KNi2Se2 (I4/mmm), (100) face, 5.8 Å thin film / DFT (r2SCAN) / mean distance to the nearest neighbour: 2.476 Å / distance between the film's outermost nuclei: 4.410 Å / shortest distance between two atoms: 2.220 Å